Crystal & Symmetry & System & Theory & Remark & Result \\
\hline
Ag4S3O3 & P1, No. 1 & +2% biaxial strain parallel to (100), zero out-of-plane strain & GGA-PBEsol & - & energy relative to the unstrained cell 5.900 meV/atom; mean in-plane stress, positive in tension 2.814 GPa \\
hcp Al & P6_3/mmc, No. 194 & uniaxial strain ∥ [0001]: -1.6% & vdW-DF2 & doubtful & energy relative to the unstrained cell 0.566 meV/atom \\
ZnMg3O4 & Cmmm, No. 65 & +1.2% biaxial strain parallel to (001) & GGA-PBEsol & - & energy relative to the unstrained cell 2.627 meV/atom; mean in-plane stress, positive in tension 4.189 GPa \\
Al2ScYN4 & R3m, No. 160 & -2.4% biaxial strain parallel to (10-10), zero out-of-plane strain & GGA-PBEsol & - & energy relative to the unstrained cell 21.72 meV/atom; mean in-plane stress, positive in tension -14.29 GPa \\
CuAu-ordered AlGaN2 & - & [100]–[001] shear strain: +3.38% & optB88-vdW & - & energy relative to the unstrained cell 6.396 meV/atom; shear stress 5.423 GPa \\
GaAg2Sr & R-3m, No. 166 & uniaxial ε_[1-100] = +1.6%, ε⊥ = 0 & GGA-PBEsol & doubtful & energy relative to the unstrained cell 1.988 meV/atom \\
Zn5S3Te2 & C2, No. 5 & uniaxial ε_[010] = +3%, ε⊥ = 0 & Stillinger-Weber (force field) & - & energy relative to the unstrained cell 7.770 meV/atom; uniaxial stress, positive in tension 3.488 GPa \\
ZnCdMg4O6 & P-3m1, No. 164 & uniaxial strain ∥ [0001]: -2.4% & GGA-PBEsol & - & energy relative to the unstrained cell 5.099 meV/atom; uniaxial stress, positive in tension -6.515 GPa \\